Simulation summary

a-HfO$_2$ (6.7 OH/nm²), reaction GaCl3 → GaCl2* + Cl* at a full inhibitor layer of aniline (bound by aniline + OH* → C6H6N* + H2O; 4.2 per nm²), less one molecule per cell,, surface cell area 1.19 nm² | HSE06-D3(BJ)//r2SCAN+rVV10 (remark: not checked against measurements; in the adsorbed product the ligand only bridges to the surface; one patch of a glass that a learned potential made) | reaction energy from the separated reactants to the adsorbed products -0.93 eV
α-cristobalite SiO2(101) with 4.9 NH2 per nm², reaction N-H* + Ru(tmm)(CO)3 → N-Ru(CO)3(tmm·H)* (Ru(tmm)(CO)3 = tricarbonyl(trimethylenemethane)ruthenium), 1.63 nm² cell | optB88-vdW//r2SCAN+rVV10 (remark: not checked against measurements; the slab has a lower form; the surface is metastable, as it has a lower form) | reaction energy from the separated reactants to the adsorbed products -0.40 eV
bare TiN(100) slab, reaction Ru(tmm)(CO)3 → Ru(tmm)(CO)2* + CO* (Ru(tmm)(CO)3 = tricarbonyl(trimethylenemethane)ruthenium) at a full inhibitor layer of acetone (bound by acetone → C3H5O* + ½ H2; 3.4 per nm²), surface cell area 1.78 nm² | r2SCAN+rVV10 (remark: not checked against measurements; its electronic state is in doubt; other bonds change too) | reaction energy from the separated reactants to the adsorbed products 0.51 eV